Calculations on an O atom (bonded to 2 Ga and 1 Zn; 2.88 Å from the defect) at an O vacancy holding one H (charge +1; as H on metal; the missing O was bonded to 2 Ga and 1 Zn; nearest metals Ga at 1.5 Å, Ga at 2.1 Å, Zn at 2.3 Å, Ga at 3.3 Å and Ga at 3.4 Å) in amorphous gallium-zinc oxide (1:1 Ga:Zn) with HSE06 on r2SCAN geometries (remark: such values missed their lab check; a learned potential made the glass) yield a ¹⁷O quadrupole coupling constant (C_Q) of 5.78 MHz.
Calculations on an O atom (bonded to 2 In and 2 Ga at 1.87 to 2.46 Å) in In-Ga-Zn oxide (amorphous, 3:2:1 metal atomic ratio) (pristine, quenched model 3) with HSE06 on r2SCAN geometries (remark: such values missed their lab check; a learned potential made the glass; the sign means little, as η is near 1) yield a ¹⁷O quadrupole coupling constant (C_Q) of 3.50 MHz.
Calculations on an O atom (bonded to 3 In and 1 Ga; 3.35 Å from the defect) at interstitial H (charge +1; as a hydroxyl; nearest metals In at 2.5 Å, In at 2.6 Å, In at 2.8 Å, Ga at 2.8 Å and In at 3.1 Å) in amorphous indium-gallium oxide (2:1 In:Ga) with HSE06 on r2SCAN geometries (remark: such values missed their lab check; a learned potential made the glass) yield a ¹⁷O quadrupole coupling constant (C_Q) of 3.86 MHz.